Computed values

single missing O atom in a stack of amorphous SiO<sub>2</sub> between two TaN(001) electrodes with 4.0 further O atoms per nm², N = 8.0×10¹³ cm⁻², a-SiO<sub>2</sub> site coordinated to 2 Si, 3.9 Å from the electrode's outermost plane at interface 2 by DFT-r2SCAN (remark: one site in one model) → shortest cross-vacancy Si-Si distance 2.31 Å